Simulation summary

With DFT (r2SCAN), we obtain for a two-dimensional (2D) nanosheet of Mo3WS4Se4 (R3m, No. 160) (2 ML) (remark: doubtful) an electron affinity of 3.8 eV.
Calculations on the (1 0 0) surface of TiTaSiGe (Pmmn, No. 59) (3.6 Å slab) with DFT (r2SCAN) yield a vacuum work function of 4.0 eV.
Calculations on HfGeSi4N8 (Pm, No. 6) with GFN1-xTB (tight binding) yield a calculated bandgap energy of 1.9 eV.
With DFT-PBE, we obtain for the (0 1 0) surface of Ba2LaNbO6 (C2/m, No. 12) (9.2 Å slab) an electron affinity of 2.9 eV.
Calculations on the (1 1 0) surface of CsCl-type LiHg (4.6 Å slab) with WC yield a vacuum work function of 3.4 eV.
Calculations on PtCoOSe (R3m, No. 160) with DFT-PBE (remark: doubtful: it includes the strain energy of another functional's geometry) yield an enthalpy of formation of -0.2 eV/atom.
Calculations on BaPbTi2O6 (Pmm2, No. 25) with LAK yield a mean atomic volume of 14 A^3/atom.
With AM05, we obtain for the (0 1 0) surface of WMoGeSi3 (Amm2, No. 38) (4.6 Å slab) a density of states within about 0.2 eV of the Fermi energy of 0.666 states/eV per atom.
Calculations on the (0 0 1) surface of CrSi (P2_13, No. 198) (6.9 Å slab) with DFT-PBE (remark: doubtful) yield a vacuum work function of 4.3 eV. Experiment gives CrSi (P213) a work function of 3.47 eV (298 K).
Calculations on a two-dimensional (2D) nanosheet of Hf2SnS3Se3 (Cm, No. 8) (2 ML) with PBE+D3(BJ) yield an ionization energy of 5.9 eV.
With vdW-DF-C09, we obtain for a neutral Se vacancy (6-fold site) in a sheet of Y2Se3 (35-atom cell) an ionization energy of 5.4 eV.
With SCAN, we obtain for a sheet of AlIn2Se2S (remark: doubtful) an electron affinity of 3.9 eV.